DFT results

1. InGaN₂ (Pmc2₁): r²SCAN compliance coefficient S11 (0 K) 4.66 1/TPa, compliance coefficient S22 (0 K) 4.59 1/TPa, compliance coefficient S33 (0 K) 3.92 1/TPa, compliance coefficient S12 (0 K) -1.57 1/TPa, compliance coefficient S13 (0 K) -0.86 1/TPa, compliance coefficient S23 (0 K) -1.04 1/TPa
2. MgHg₂Cd₂Se₅ (I4̄m2), electrons in the conduction band: HSE06 with spin–orbit coupling Seebeck coefficient S at T = 900 K and doping concentration 1e+18 cm⁻³ -348 μV K⁻¹, Seebeck coefficient S at T = 900 K and doping concentration 1e+19 cm⁻³ -171 μV K⁻¹, Seebeck coefficient S at T = 900 K and doping concentration 1e+20 cm⁻³ -56 μV K⁻¹
3. FeGa₃ (P4₂/mnm): r²SCAN root-mean-square displacement of Fe along one axis at 298 K 0.059 Å, root-mean-square displacement of Ga along one axis at 298 K 0.087 Å
4. Bi₂AsTe (R3̄m): PBEsol with spin–orbit coupling energy below which phonons contribute half of the electrical resistivity at 77 K 8.4 meV
5. Ba₂CaCu₂ZnO₆ (P4/mmm), T/K = 300: r²SCAN median phonon mean free path for heat conduction 7.4 nm, κ-weighted median phonon speed 2.5 km/s, median lifetime of the phonons responsible for heat conduction 3.8 ps
6. LaBN2 (P-1): r²SCAN RMS atomic displacement (La, a axis, 298 K) 0.074 Å, square root of the b-axis mean-square displacement of La at 298 K 0.077 Å, rms vibrational amplitude of lanthanum in the c direction at 298 K 0.067 Å, RMS atomic displacement (B, a axis, 298 K) 0.071 Å, square root of the b-axis mean-square displacement of B at 298 K 0.079 Å, rms vibrational amplitude of boron in the c direction at 298 K 0.065 Å
7. YTi₂Al₂₀ (Fd3̄m), Al 2p core-level photoemission, reference: aluminium, in space group 225: r²SCAN Fermi-referenced EB 72.54 eV, core-level shift -0.16 eV, initial-state contribution to the core-level shift -0.18 eV, screening contribution to ΔEB 0.02 eV
8. CaLaCoNbO₆ (Pc): r2SCAN+U root-mean-square displacement of Ca along one axis at 0 K 0.050 Å, root-mean-square displacement of La along one axis at 0 K 0.035 Å, root-mean-square displacement of Co along one axis at 0 K 0.040 Å, root-mean-square displacement of Nb along one axis at 0 K 0.032 Å, root-mean-square displacement of O along one axis at 0 K 0.058 Å
9. Cu₂HgSiTe₂Se₂ (C2), free holes: HSE06 with spin–orbit coupling Seebeck coefficient S at T = 300 K and doping concentration 1e+18 cm⁻³ 360 μV K⁻¹, Seebeck coefficient S at T = 300 K and doping concentration 1e+19 cm⁻³ 181 μV K⁻¹, Seebeck coefficient S at T = 300 K and doping concentration 1e+20 cm⁻³ 79 μV K⁻¹, Seebeck coefficient S at T = 300 K and doping concentration 1e+21 cm⁻³ 44 μV K⁻¹
10. ScNbPt₂Sn₂ (Pmn2₁): r²SCAN (remark: without LO-TO splitting) maximum zone-center phonon frequency (no LO-TO splitting) 262 cm-1
11. SrAl4Sb2O12 (I4/m): r²SCAN strongest IR peak position 515 cm-1, intensity of the strongest infrared line 3202 km/mol, sum of IR intensities 13729 km/mol, highest LO frequency of the IR-active modes 860 cm-1
12. LuOI (P4/nmm), electrons in the conduction band: HSE06 with spin–orbit coupling Seebeck coefficient S at T = 300 K and doping concentration 1e+18 cm⁻³ -664 μV K⁻¹, Seebeck coefficient S at T = 300 K and doping concentration 1e+19 cm⁻³ -466 μV K⁻¹, Seebeck coefficient S at T = 300 K and doping concentration 1e+20 cm⁻³ -267 μV K⁻¹, Seebeck coefficient S at T = 300 K and doping concentration 1e+21 cm⁻³ -72 μV K⁻¹